Within harmonic transition-state theory on rev-vdW-DF2, splitting of CH<sub>3</sub>C(CH)(O)C(CH)CH<sub>2</sub>* into co-products CH<sub>3</sub>C(O)C(CH)CH<sub>2</sub>* and CH* on the (10-11) face of ruthenium (remark: this method missed its lab check on barriers) is found to have a log₁₀ of the forward rate constant k<sub>f</sub> (s⁻¹) at 200 °C of 8.4, a log₁₀ of the forward rate constant k<sub>f</sub> (s⁻¹) at 300 °C of 9.3, a log₁₀ of the forward rate constant k<sub>f</sub> (s⁻¹) at 400 °C of 9.9 and a log10 of the reverse rate constant in s⁻¹ at 300 °C, per site at unit coverages of -5.2. the elementary step CH<sub>2</sub>CCH* + * → CH<sub>2</sub>CC* + H* on Mo(111) was studied in harmonic transition-state theory on optB88-vdW//rev-vdW-DF2 (remark: the same calculation in rev-vdW-DF2 missed its lab check on barriers), where its log₁₀ of the forward rate constant k<sub>f</sub> (s⁻¹) at 200 °C equals 8.4, its log₁₀ of the forward rate constant k<sub>f</sub> (s⁻¹) at 300 °C equals 9.3, its log₁₀ of the forward rate constant k<sub>f</sub> (s⁻¹) at 400 °C equals 9.9 and its log10 of the reverse rate constant in s⁻¹ at 300 °C, per site at unit coverages equals 5.1.